r²SCAN+rVV10 run on Cs4In4PoTe3 in I4mm finished: electronic density of states near the Fermi level (within about 0.4 eV) = 0.188 states/eV per atom